DFT results

r2SCAN+rVV10 run on single titanium adatom on aluminum (111) subjected to 1.5% in-plane biaxial compression finished: shortest interatomic distance to Al at the equilibrium adsorption site (lowest in energy) = 2.59 angstrom, adsorption height at the most stable site, measured from the clean surface's topmost atom = 1.92 angstrom, magnitude of the adatom's Hirshfeld magnetic moment (spin only) at the lowest-energy site = 2.06 μ_B